Simulation summary

Formula, Symmetry, System, Method, Remark, Result
SnAsTe3, "R3m, no. 160", -, r²SCAN+rVV10+SOC, doubtful: it includes the strain energy of another functional's geometry, formation energy -0.09 eV/atom
CoSeBr, "Pmmn, no. 59", "two-dimensional (2D) nanosheet, layer count 2", TASK, -, calculated band gap 0.00 eV
orthorhombic magnesium silicon nitride, -, "Y replacing Mg (Y(Mg)), 1 out of 8", r²SCAN+rVV10, -, net spin moment of the cell 1 μB
(010) Zr3Fe2Si4 surface, "C2/m, no. 12", 5.8 Å thick, r2SCAN, -, mean distance to the nearest neighbour 2.463 Å; distance between the film's outermost nuclei 4.217 Å; shortest distance between two atoms 2.307 Å